Simulation summary

Task: estimate the DD-PBE0 on HSE06 geometries result for a substitutional Ga impurity complexed with an interstitial Fe atom in Si (charge +1, spin 2, about Cs symmetry, nucleus: Si with 4 Si at 2.35 to 2.42 Å and 1 Fe at 2.46 Å, 2.46 Å from the atom with the most spin, mean of 2 alike) (remark: the isotropic part lacks core polarization).
Answer: Si-29 contact hyperfine constant 2.78 MHz and ²⁹Si dipolar hyperfine coupling T (A∥ = a_iso + 2T) 1.15 MHz

Q: What does PBEsol on HSE06 geometries give for N on the C site complexed with an interstitial F atom in 4H-SiC (4H polytype, charge +1, spin 1/2, on the quasi-cubic site of C, about Cs symmetry, nucleus: Si with 1 N at 1.79 Å and 3 C at 1.86 to 1.88 Å, 1.79 Å from the atom with the most spin, mean of 2 alike) (remark: this charge is never the stable one; the isotropic part lacks core polarization)?
A: The Si-29 contact hyperfine constant is 2.13 MHz and the ²⁹Si dipolar hyperfine coupling T (A∥ = a_iso + 2T) is -1.31 MHz.

Task: estimate the HSE06 hybrid DFT result for an O self-interstitial in alpha-quartz SiO2 (charge +1, spin 1/2, about C1 symmetry, nucleus: Si with 4 O at 1.60 to 1.63 Å, 4.03 Å from the atom with the most spin) (remark: the isotropic part lacks core polarization).
Answer: Si-29 contact hyperfine constant 0.73 MHz and ²⁹Si dipolar hyperfine coupling T (A∥ = a_iso + 2T) -0.20 MHz

Task: estimate the PBEsol on HSE06 geometries result for interstitial Si in β-Si3N4 (P63/m) (charge -3, spin 1/2, about C3h symmetry, nucleus: Si with 3 Si at 2.34 Å, part of the defect and with the most spin) (remark: the isotropic part lacks core polarization).
Answer: Si-29 contact hyperfine constant -44.2 MHz and ²⁹Si dipolar hyperfine coupling T (A∥ = a_iso + 2T) -67.0 MHz